Simulation summary

| Compound | Case | Method | Remark | 0 K thermochemical threshold energy [eV] |
|---|---|---|---|---|
| SiFI⁺ + H + 2e⁻ channel in electron ionization of gaseous SiHFI | - | PBE0-D3(BJ)//ωB97X-D3(BJ) | not checked against measurements | 11.33 |
| gas-phase ion-pair formation e⁻ + AcOEt → CH3CH2OCO⁺ + CH3⁻ + e⁻ | parent molecule: ethyl acetate | ωB97M-V//ωB97X-D3(BJ) | not checked against measurements | 10.92 |
| MoO + F⁺ + 2e⁻ channel in the electron ionization of gas-phase MoOF | - | PBE0-D3(BJ)//ωB97X-D3(BJ) | not checked against measurements | 23.28 |
| gas-phase dissociative electron attachment e⁻ + SnMe2Et → SnMeEt + CH3⁻ | - | ωB97M-V//ωB97X-D3(BJ) | not checked against measurements | 1.63 |
| gas-phase dissociative electron attachment e⁻ + MoCp2(OMe)2 → MoCp2(OMe)⁻ + OCH3 | - | PBE0-D3(BJ)//ωB97X-D3(BJ) | not checked against measurements | 1.43 |
| the gas-phase dissociative ionization e⁻ + HfOF → HfO + F⁺ + 2 e⁻ | - | r2SCAN-D4//ωB97X-D3(BJ) | not checked against measurements | 23.85 |
| gas-phase dissociative electron attachment e⁻ + Si(OMe)3(OPh) → Si(OMe)3 + OPh⁻ | - | PBE0-D3(BJ)//ωB97X-D3(BJ) | not checked against measurements | 2.18 |
| gas-phase dissociative electron attachment e⁻ + Y(vinyl)Cl2 → YCl2⁻ + C2H3 | - | r2SCAN-D4//ωB97X-D3(BJ) | not checked against measurements | 2.15 |
| InCl + Br⁻ channel of DEA to gaseous InClBr | - | ωB97M-V//ωB97X-D3(BJ) | not checked against measurements | -1.91 |
| RuI(CO)⁻ + CO channel of dissociative attachment to RuI(CO)$_2$ in the gas phase | - | PBE0-D3(BJ)//ωB97X-D3(BJ) | not checked against measurements | -0.33 |
| e + Ir(CO)$_3$ → CO + Ir(CO)$_2$+ + 2e (dissociative ionization, gas phase) | - | PBE0-D3(BJ)//ωB97X-D3(BJ) | not checked against measurements; a ground state's spin is unsure | 10.08 |
| AsHBr⁺ + Br + 2e⁻ channel in electron ionization of gaseous AsHBr$_2$ | - | r2SCAN-D4//ωB97X-D3(BJ) | not checked against measurements | 11.49 |
| gas-phase dissociative ionization e⁻ + CF2CFCF2 → CF2=C=CF2 + F⁺ + 2 e⁻ | parent molecule: pentafluoroallyl radical | r2SCAN-D4//ωB97X-D3(BJ) | not checked against measurements | 20.45 |
| gas-phase dissociative ionization e⁻ + MoCp(CO)(NO) → MoCp(NO) + CO⁺ + 2 e⁻ | - | ωB97M-V//ωB97X-D3(BJ) | not checked against measurements; the double hybrid and the other functionals disagree; a ground state's spin is unsure; spin-contaminated | 16.12 |
| Co(CO)⁺ + F + 2e⁻ channel in electron ionization of gaseous CoF(CO) | - | B2GP-PLYP-D3(BJ)//ωB97X-D3(BJ) | not checked against measurements | 12.45 |
| gas-phase dissociative ionization e⁻ + Mo(NtBu)Me → MoMe + NtBu⁺ (rearranged) + 2 e⁻ | - | PBE0-D3(BJ)//ωB97X-D3(BJ) | not checked against measurements | 9.94 |